Simulation summary

## tetragonal Na2TlPSe4 (No. 121)
BEEF-vdW results
cell volume per atom: 30 Å3/atom

## Ca3P2 (P-3m1)
PET-MAD-S 1.6 (machine-learned potential) results
cell volume per atom: 26 Å3/atom